Within r2SCAN, Y3CuSiS7 in P6_3, no. 173 is found to have an electronic permittivity of 6.84, an ionic permittivity of 8.45, a refractive index of 2.62, a birefringence of 0.060, a reflectance below the gap of 0.200 and an electronic polarisability of 38.1 Å³ per formula unit.
Within r2SCAN, Mg2Ge2As3P in C2 is found to have a largest shear thickness coupling k2 of 0.3 %, a largest clamped film e31f of 0.11 C/m² and a largest harvesting figure of 0.1 GPa.
Within r2SCAN+rVV10 and r2SCAN, AgBiTeSe in P6_3mc, no. 186 is found to have a strongest infrared line of 83 cm-1, a strongest infrared line's intensity of 990 km/mol, a total infrared intensity of 1489 km/mol and a highest polar longitudinal frequency of 189 cm-1.
Within r2SCAN, DyBi2O4I in P4/mmm, no. 123 is found to have a rms displacement at 298 K (Dy, c) of 0.089 Å, a rms displacement at 298 K (Dy, perpendicular to c) of 0.071 Å, a rms displacement at 298 K (Bi, c) of 0.078 Å, a rms displacement at 298 K (Bi, perpendicular to c) of 0.074 Å, a rms displacement at 298 K (O, c) of 0.095 Å and a rms displacement at 298 K (O, perpendicular to c) of 0.080 Å.
Y2MoO6 in C2/c, no. 15 (for T = 300 K) was studied in r2SCAN, where its lattice thermal conductivity (a) equals 2.8 W/(m K), its lattice thermal conductivity (b) equals 2.5 W/(m K) and its lattice thermal conductivity (c) equals 3.5 W/(m K).
Within r2SCAN, barytocalcite barium calcium carbonate is found to have a highest polar longitudinal frequency of 1593 cm-1.
Within HSE06+SOC, p-type conduction in Sr4BiNTe in I4mm, no. 107 is found to have a highest power factor over relaxation time (300 K) of 3.8 ×10¹⁰ W/(m K² s), a highest power factor over relaxation time (600 K) of 12 ×10¹⁰ W/(m K² s) and a highest power factor over relaxation time (900 K) of 22 ×10¹⁰ W/(m K² s).
Within r2SCAN+U, BaEr2NiO5 in Immm is found to have a rms displacement at 298 K (Ni, a) of 0.049 Å, a rms displacement at 298 K (Ni, b) of 0.086 Å, a rms displacement at 298 K (Ni, c) of 0.074 Å, a rms displacement at 298 K (O, a) of 0.085 Å, a rms displacement at 298 K (O, b) of 0.091 Å and a rms displacement at 298 K (O, c) of 0.081 Å.